With PET-OMat-S (machine-learned potential), we obtain for intermetallic CuInSn [P4/nmm, #129] a ΔH_f of -0.01 eV per atom.
Calculations on TlGaPAs [R3m, #160] with PET-MAD-S 1.6 (machine-learned potential) yield a ΔH_f of -0.13 eV per atom.
With PBEsol, we obtain for the sodium titanium chromium telluride Na₂TiCrTe₄ [P2/m, #10] a ΔH_f of -0.60 eV per atom.
With PET-OMAD-S (machine-learned potential), we obtain for the mercury lead sulfide Hg₃PbS₄ [P4̄3m, #215] a ΔH_f of -0.20 eV per atom.
With vdW-DF3-opt2, we obtain for Ga2In5As2Sb5 [R3m] (remark: doubtful: it includes the strain energy of another functional's geometry) a ΔH_f of -0.10 eV per atom.
Calculations on intermetallic YPdCd₄ [F4̄3m, #216] with PBEsol yield a ΔH_f of -0.20 eV per atom.
Calculations on intermetallic Ni₅CuAl₄ [P4/mmm, #123] with PET-OMat-S (machine-learned potential) yield a ΔH_f of -0.53 eV per atom.
Calculations on the zirconium vanadium selenide ZrVSe₄ [C2/m, #12] with r²SCAN (remark: doubtful: it includes the strain energy of another functional's geometry) yield a ΔH_f of -1.15 eV per atom.